DFT results

Mo/o-Hf$_{0.5}$Zr$_{0.5}$O$_2$/Mo stack in short circuit ((001)-oriented Pca2_1 film, (110)-oriented metal), 8 cation planes thick, ordered alloy, bcc Mo strained to fit the film, abrupt single-domain model, polarization counted from cubic fluorite, with V in place of all the outermost cations and 1/2 O added for each outermost cation at its top interface, polarized away from the top interface, at the interface that the polarization points toward / r²SCAN+rVV10 (remark: not checked against measurements; the film reconstructed here) / area-normalised count of contacts from film oxygen to electrode molybdenum: 11.4 per nm² / minimum O(film)–Mo(electrode) interatomic distance d$_{min}$: 2.09 Å / mean contact distance d(O_film–Mo_electrode): 2.17 Å / area-normalised count of contacts from film hafnium to electrode molybdenum: 13.9 per nm² / minimum Hf(film)–Mo(electrode) interatomic distance d$_{min}$: 2.79 Å / mean contact distance d(Hf_film–Mo_electrode): 3.28 Å
a shorted capacitor of polar (Pca21) ZrO2 (001) between Mo(110) electrodes, 8 cation planes thick, bcc Mo strained to fit the film, abrupt single-domain model, polarization counted from cubic fluorite, with 1/2 O removed and 1/2 F added for each outermost cation at its top interface, polarized away from the top interface, at the interface that the polarization points away from / r²SCAN+rVV10 (remark: not checked against measurements) / area-normalised count of contacts from film oxygen to electrode molybdenum: 8.8 per nm² / minimum O(film)–Mo(electrode) interatomic distance d$_{min}$: 2.11 Å / mean contact distance d(O_film–Mo_electrode): 2.17 Å / area-normalised count of contacts from film fluorine to electrode molybdenum: 6.3 per nm² / minimum F(film)–Mo(electrode) interatomic distance d$_{min}$: 2.17 Å / mean contact distance d(F_film–Mo_electrode): 2.27 Å